First-principles data

transition-state theory with Eckart tunneling on r²SCAN-D4//ωB97X-D3(BJ) predicts that the gas-phase reaction HfCpCl3 + cyclo[OSiH2OSiH2] → Hf(OSiH2OSiH2(cyclo[CHCHCHCHCH]))Cl3 (second reactant: a molecular model of a siloxane ring of two Si; surface modeled: silica) (remark: not checked against measurements) has a log10 of the high-pressure-limit rate constant (cm³ molecule⁻¹ s⁻¹) at 100 °C of -23.8, a log10 of the high-pressure-limit rate constant (cm³ molecule⁻¹ s⁻¹) at 200 °C of -22.0, a log10 of the high-pressure-limit rate constant (cm³ molecule⁻¹ s⁻¹) at 300 °C of -20.8 and a log10 of the high-pressure-limit rate constant (cm³ molecule⁻¹ s⁻¹) at 400 °C of -20.0.
r²SCAN+rVV10 gives the reaction Si2H6(g) → Si2H5* + H* (dissociative adsorption; Si2H5 goes to the Sn atom and H to the Ge atom) at neighbouring atoms of two dimers in one row (bare Ge and bare Sn) on clean Ge(001)-2×1 (2.56 nm² cell) a Si-Sn bond length of the newly formed bond in the product of 2.58 Å and a H-Ge bond length of the newly formed bond in the product of 1.55 Å.